Simulation summary

Task: estimate the DFT (PBEsol) result for ordered In0.5Al0.5N (space group P3m1, trigonal).
Answer: heat of formation -0.66 eV/atom

Q: What does DFT-LDA give for CdGeN2 (space group P3m1)?
A: The heat of formation is -0.09 eV/atom.